DFT results

compound  system  functional  D(E) averaged from about 0.4 eV below to about 0.4 eV above EF [states/eV per atom]
MnP-type PdGe  neutral N_i defect, supercell size: 32 atoms  PBEsol  0.282